* Co3Ag2Cu3 (P3m1): r2SCAN a 2.627 Å, c-axis length 17.23 Å
* Ta6NbMo (Cmmm), W_{Mo} defect, 1 in 4: r2SCAN a 6.603 Å, lattice parameter b 9.298 Å, c-axis length 4.617 Å, ⟨dNN⟩ (dopant site, 8-fold coordination) 2.837 Å, volume change per atom 0.028 %
* CaCu4Al8 (C2/m), Hg_{Al} defect (14-fold site), 1 in 16: r2SCAN a 10.21 Å, lattice parameter b 8.773 Å, c-axis length 5.151 Å, ⟨dNN⟩ (dopant site, 14-fold coordination) 2.932 Å, volume change per atom 1.464 %
* CoNiAl (I41md), Ge_{Al} defect (next to 2 Al, 6 Co and 4 Ni), 25% Ge: r2SCAN a 3.531 Å, ⟨dNN⟩ (dopant site, 12-fold coordination) 2.555 Å, volume change per atom 0.382 %
* ScFe5Ga7 (Imm2): r2SCAN a 5.024 Å, lattice parameter b 8.568 Å, c-axis length 8.572 Å
* HfZrGe2 (R-3m): r2SCAN a 3.852 Å, c-axis length 18.83 Å
* rhombohedral KNbO3, Cs_{K} defect, 1 in 9: PBEsol a 5.683 Å, c-axis length 6.983 Å, ⟨dNN⟩ (dopant site, 12-fold coordination) 2.898 Å, volume change per atom 1.391 %
* ordered Cd0.5Hg0.5Te, Ga_{Hg} defect in a sheet, 1 in 8: r2SCAN a 6.419 Å, out-of-plane distance between the outermost atoms 3.901 Å, ⟨dNN⟩ (dopant site, 2-fold coordination) 2.605 Å, change in the in-plane area per atom -0.204 %